Calculated properties

compound & space group & system & functional & result & expt. \\
\hline
orthorhombic NbTiO$_{4}$ & Cmmm & -3% isotropic strain within the (100) plane & DFT (PBEsol) & lattice parameter a 6.697 angstrom; b-axis length 6.557 angstrom; c lattice constant 2.865 angstrom; calculated density 5.405 g/cm^3; mean nearest-neighbour distance 1.935 angstrom; shortest center-to-vertex distance in the Ti coordination polyhedron 1.900 angstrom & - \\
trigonal ordered GaTe$_{0.25}$Se$_{0.75}$ & P3m1 & [0001] axis strained uniaxially by +0.5% & PBE+D3(BJ) & lattice parameter a 3.855 angstrom; c lattice constant 16.04 angstrom; calculated density 5.175 g/cm^3; mean nearest-neighbour distance 2.488 angstrom; shortest center-to-vertex distance in the Ga coordination polyhedron 2.438 angstrom; longest Ga–neighbour distance in the first coordination sphere 2.621 angstrom & - \\
cubic Ga$_{3}$Nd & Pm$\bar{3}$m & - & DFT (PBEsol) & lattice parameter a 4.260 angstrom; calculated density 7.593 g/cm^3; mean nearest-neighbour distance 3.012 angstrom & - \\
rhombohedral BiTlS$_{2}$ & R$\bar{3}$m & +0.75% isotropic strain within the (0001) plane & DFT (PBE) & lattice parameter a 4.187 angstrom; c lattice constant 22.17 angstrom; calculated density 7.066 g/cm^3; mean nearest-neighbour distance 2.963 angstrom; shortest center-to-vertex distance in the Tl coordination polyhedron 3.229 angstrom; longest Tl–neighbour distance in the first coordination sphere 3.229 angstrom & unstrained BiTlS2 (R-3m): a = 4.1, c = 21.9 Å (x-ray diffraction) \\
AlB3N4 & Pmm2 & at 0.5 GPa & PBE+D3(BJ) & lattice parameter a 2.637 angstrom; b-axis length 6.542 angstrom; c lattice constant 4.702 angstrom; calculated density 2.363 g/cm^3; mean nearest-neighbour distance 1.499 angstrom; shortest center-to-vertex distance in the B coordination polyhedron 1.366 angstrom & - \\
orthorhombic Zn$_{2}$MgO$_{3}$ & Imm2 & +0.8% isotropic strain within the (001) plane & DFT (PBEsol) & lattice parameter a 3.262 angstrom; b-axis length 9.746 angstrom; c lattice constant 4.471 angstrom; calculated density 4.745 g/cm^3; mean nearest-neighbour distance 1.970 angstrom; shortest center-to-vertex distance in the Mg coordination polyhedron 1.964 angstrom & - \\
monoclinic ordered Hf$_{0.25}$Zr$_{0.5}$Ti$_{0.25}$O$_{2}$ & C2/m & - & DFT (PBEsol) & lattice parameter a 9.529 angstrom; b-axis length 6.322 angstrom; c lattice constant 4.788 angstrom; calculated density 6.180 g/cm^3; mean nearest-neighbour distance 2.012 angstrom; angle β between the conventional lattice vectors a and c 90.18 ° & - \\
Ge2As2Te5 & P-3m1 & at 1 GPa & rev-vdW-DF2 & lattice parameter a 4.128 angstrom; c lattice constant 16.46 angstrom; calculated density 6.378 g/cm^3; mean nearest-neighbour distance 2.903 angstrom; shortest center-to-vertex distance in the Ge coordination polyhedron 2.942 angstrom; longest Ge–neighbour distance in the first coordination sphere 2.966 angstrom & Ge2As2Te5 (trigonal, P-3m1) at ambient pressure: a = 4.084, c = 17.01 Å, density 6.3 g/cm³ (X-ray density) \\